{"formula": "gas-phase dissociation AlCl2(NEtMe) → AlCl(NEtMe) + Cl", "xc": "B2GP-PLYP-D3(BJ)//ωB97X-D3(BJ)", "remark": "not checked against measurements", "BDE(0 K) [eV]": 5.06}
{"formula": "reaction GeH3Br(g) → GeH3(g) + Br(g)", "xc": "PBE0-D3(BJ)//ωB97X-D3(BJ)", "remark": "not checked against measurements", "BDE(0 K) [eV]": 3.50}
{"formula": "gas-phase dissociation acnac → CH3C(O)CHC(CH3)NCH2 + H", "case": "parent molecule: the neutral radical of the 4-methylamino-3-penten-2-onato ligand", "xc": "PBE0-D3(BJ)//ωB97X-D3(BJ)", "remark": "not checked against measurements", "BDE(0 K) [eV]": 2.03}
{"formula": "the gas-phase dissociation MeOH → CH3 + OH", "case": "parent molecule: methanol", "xc": "ωB97M-V//ωB97X-D3(BJ)", "remark": "not checked against measurements", "BDE(0 K) [eV]": 3.89}
{"formula": "gas-phase AlCl2(OH2) fragmentation yielding AlCl2 and H2O", "xc": "PBE0-D3(BJ)//ωB97X-D3(BJ)", "remark": "not checked against measurements", "BDE(0 K) [eV]": 0.82}
{"formula": "gas-phase GaH(PH3) fragmentation yielding GaH and PH3", "xc": "r2SCAN-D4//ωB97X-D3(BJ)", "remark": "not checked against measurements", "BDE(0 K) [eV]": 0.32}
{"formula": "reaction ZnClI(g) → ZnCl(g) + I(g)", "xc": "PBE0-D3(BJ)//ωB97X-D3(BJ)", "remark": "not checked against measurements", "BDE(0 K) [eV]": 3.24}
{"formula": "the gas-phase dissociation AsCl2(OtBu) → AsCl2 + OtBu", "xc": "PBE0-D3(BJ)//ωB97X-D3(BJ)", "remark": "not checked against measurements", "BDE(0 K) [eV]": 2.98}
{"formula": "the gas-phase dissociation ZnH(CF3) → Zn(CF3) + H", "xc": "ωB97M-V//ωB97X-D3(BJ)", "remark": "not checked against measurements", "BDE(0 K) [eV]": 3.38}
{"formula": "gas-phase dissociation ZrCp(OH) → ZrCp + OH", "xc": "PBE0-D3(BJ)//ωB97X-D3(BJ)", "remark": "not checked against measurements; a ground state's spin is unsure", "BDE(0 K) [eV]": 5.44}
{"formula": "reaction CrOCl3(g) → CrCl3(g) + O(g)", "xc": "ωB97M-V//ωB97X-D3(BJ)", "remark": "not checked against measurements; unsure, as CCSD(T) disagrees", "BDE(0 K) [eV]": 3.54}
{"formula": "gas-phase SiF4(NH3) fragmentation yielding SiF4 and NH3", "xc": "CCSD(T)//ωB97X-D3(BJ)", "remark": "not checked against measurements", "BDE(0 K) [eV]": 0.26}
{"formula": "reaction IrOI2(g) → IrI2(g) + O(g)", "xc": "CCSD(T)//ωB97X-D3(BJ)", "remark": "not checked against measurements; some of this molecule's thresholds have a large triples correction", "BDE(0 K) [eV]": 4.45}
{"formula": "the gas-phase dissociation MoO2(NH2) → MoO(NH2) + O", "xc": "ωB97M-V//ωB97X-D3(BJ)", "remark": "not checked against measurements", "BDE(0 K) [eV]": 6.43}
{"formula": "reaction COS(g) → CS(g) + O(g)", "xc": "CCSD(T)//ωB97X-D3(BJ)", "remark": "not checked against measurements", "BDE(0 K) [eV]": 6.82}
{"formula": "the gas-phase dissociation Zn(NCO)2 → Zn(NCO) + NCO", "xc": "B2GP-PLYP-D3(BJ)//ωB97X-D3(BJ)", "remark": "not checked against measurements", "BDE(0 K) [eV]": 4.49}